Calculated properties

compound	symmetry	theory	remark	result
MnSnO4	P21/c	r2SCAN+rVV10	-	maximum magnetic moment on an individual atom 2.48 Bohr magnetons; μ_0M_s 0.00 T; E(lowest non-FM order) − E(FM) -22 meV per magnetic atom
Co4PtGe	Amm2	r2SCAN	-	maximum magnetic moment on an individual atom 1.86 Bohr magnetons; μ_0M_s 1.14 T; modulus of the electron spin polarization P(EF) 64 %; E(lowest non-FM order) − E(FM) 38.9 meV per magnetic atom
LiSr7Ir16O48	P31m	r2SCAN	-	maximum magnetic moment on an individual atom 0.76 Bohr magnetons; μ_0M_s 0.13 T; E(lowest non-FM order) − E(FM) -13 meV per magnetic atom
Ti7Ge16OsO48	P2	HSE06	the magnetic order is undecided	maximum magnetic moment on an individual atom 1.01 Bohr magnetons; μ_0M_s 0.03 T